Within GGA-PBE, the (010) surface plane of orthorhombic indium monoantimonide (space group Pmmn, No. 59) (6.1 Å film) is found to have a surface energy σ of 0.2 J/m2.
The (10-10) surface plane of CdI2-type palladium ditelluride (10.6 Å film) was studied in GGA-PBEsol (remark: doubtful: it includes the strain energy of another functional's geometry), where its surface energy σ equals 0.6 J/m2.
The (010) surface of YSc2In2N5 (space group Immm) (9.3 Å film) was studied in GGA-PBE (remark: doubtful: it includes the strain energy of another functional's geometry), where its surface energy σ equals 0.8 J/m2.
The (001) surface of B33 ZrNi (space group Cmcm) (6.1 Å film) was studied in MACE-MPA-0 (machine-learned potential), where its surface energy σ equals 1.8 J/m2.
Within rev-vdW-DF2, the (100) surface plane of tetragonal BaCu2As2 (space group I4/mmm, No. 139) (8.4 Å film) (remark: doubtful: it includes the strain energy of another functional's geometry) is found to have a surface energy σ of 0.8 J/m2.
The (11-20) surface plane of trigonal cadmium germanium nitride (space group P3m1, No. 156) (4.9 Å film) was studied in PET-OMAD-S (machine-learned potential), where its surface energy σ equals 0.9 J/m2.
The (010) surface of TiGeO4 (space group Cmmm) (16.3 Å film) was studied in r2SCAN meta-GGA (remark: doubtful: it includes the strain energy of another functional's geometry), where its surface energy σ equals 1.2 J/m2.
Within SCAN, the (110) surface plane of orthorhombic Na2ZnGeO4 (space group C222_1, No. 20) (10.9 Å film) (remark: doubtful: it includes the strain energy of another functional's geometry) is found to have a surface energy σ of 0.5 J/m2.
The (10-10) surface plane of hexagonal tungsten mononitride (space group P6_3mc, No. 186) (7.5 Å film) was studied in r²SCAN+SOC (remark: doubtful: it includes the strain energy of another functional's geometry), where its surface energy σ equals 1.4 J/m2.
The (111) surface plane of L12 Au3Cu (9.2 Å film) was studied in PW91 (remark: doubtful: it includes the strain energy of another functional's geometry), where its surface energy σ equals 0.7 J/m2.
The (11-20) surface plane of trigonal AuAlTe2 (space group P3m1, No. 156) (4.4 Å film) was studied in DFT-LDA (remark: doubtful: it includes the strain energy of another functional's geometry), where its surface energy σ equals 0.2 J/m2.
Within r2SCAN meta-GGA, the (11-20) surface plane of hexagonal Y2Sc2Si3 (space group P-6m2, No. 187) (4.7 Å film) is found to have a surface energy σ of 1.1 J/m2.